We ran LDA on K2SnSeTe (P21/m) and found that its electron effective mass m* is 0.34 m_0.
We ran PBEsol on ordered CsTiTe0.5Se1.5 (P1) (remark: doubtful: the gap is so narrow that the bands may be inverted) and found that its electron effective mass m* is 1.45 m_0.
We ran r2SCAN on ordered In0.4Ga0.2Al0.4P0.6Sb0.4 (C2) and found that its electron effective mass m* is 0.13 m_0.
When Be4SO3 (Imma) is calculated with MVS, the electron effective mass m* is 0.55 m_0.
When LiTaCoAl (F-43m) is calculated with HSE06, the electron effective mass m* is 0.66 m_0.
When CsTaCl6 (caesium hexachlorotantalate) (C2/m) is calculated with vdW-DF-C09 (remark: doubtful: it relaxed to a cell whose proportions differ from the given one's by over 8%), the electron effective mass m* is 1.20 m_0.
When ordered In0.5Ga0.5AlBP3 (P1) is calculated with PBEsol, the electron effective mass m* is 0.34 m_0.
When MgCuAgI4 (I-4) is calculated with GFN1-xTB (tight binding), the electron effective mass m* is 0.44 m_0.